ordered In0.25Al0.75P0.25As0.75 (R3m), (11-20) surface plane, film 10.1 angstroms in thickness by DFT (PBEsol) => electron affinity 4.53 eV
tetragonal PdS, nitrogen-for-sulfur substitution (N_S), 1 in every 16 substituted by r2SCAN meta-GGA => lattice parameter a 6.408 Å, length of lattice vector c 6.617 Å, mean dopant-site bond length (CN = 4) 2.080 Å, change in cell volume per atom -2.317 %
ScHfSb (P4/nmm), In substituting for Sb, 1 in 8 by vdW-DF-C09 => density of electronic states g(E) within roughly 0.4 eV on either side of the Fermi level 0.787 states/eV per atom
Bi5S8 (F-43m) by r2SCAN meta-GGA => lattice parameter a 11.64 Å
FePdP (P4/nmm), (100) surface plane, film 9.0 angstroms in thickness by DFT (PBEsol) => surface energy γ 1.88 J m⁻²
Hg4Tl8TeSeO2 (C2/m) by DFT (PBEsol) (remark: doubtful: the cell and its end members may not have kept one structure) => mixing enthalpy with respect to P2/m Hg2Tl4SeO and P2/m Hg2Tl4TeO 3.719 meV/atom
biphosphammite (H6PNO4), silicon-for-phosphorus substitution (Si_P), 1 in every 4 substituted by HSE06 hybrid DFT => total spin moment ms of the cell 1 μ_B
ordered Pt5Se0.5S3.5 (P1) by PET-MAD-S 1.6 (machine-learned potential) => speed of sound (shear waves, polycrystal) 2.270 km s⁻¹, Debye temperature from elastic wave velocities 293.5 K